Computed values

- Cu (Fm-3m), Ge on Cu's site next to a vacancy of Cu, in the lowest form on its migration path: DFT (PBEsol) (remark: a rival form or path lies close; this method missed its lab check) relaxation volume -1.0 Å³
- diamond-cubic Ge (Fd-3m), interstitial Zr, in the lowest form on its migration path: DFT (r2SCAN) (remark: this method missed its lab check) relaxation volume (charge +2, Fermi level at the valence band top) 26.0 Å³, relaxation volume (charge +2, Fermi level at the conduction band bottom) 40.9 Å³